Simulation summary

Task: estimate the HSE06-D3(BJ)//r²SCAN+rVV10 result for a neutral P atom on N's site in clean GaN(000-1) surface with gallium adatoms in a (2×2) arrangement (periodic surface cell, 1.05 nm²) (remark: r2SCAN+rVV10 missed its lab check).
Answer: E<sub>seg</sub> from atomic layer 5 to a surface-layer site carrying an adatom (negative if favourable) -1.77 eV, E<sub>seg</sub> (atomic layer 5 → threefold site in layer 1, negative = favorable) -1.50 eV and segregation energy E<sub>seg</sub> in the third atomic layer relative to the fifth (negative if favourable) -1.35 eV